Computed values

GGA-PBEsol gives Li2SrNb2O7 (space group I4/mmm, #139) (+2% biaxial strain parallel to (001), zero out-of-plane strain) a mean nearest-neighbour (NN) spacing of 2.047 Å, a minimum first-shell distance around Sr of 2.760 Å and a longest Sr–neighbour distance in the first coordination sphere of 2.848 Å.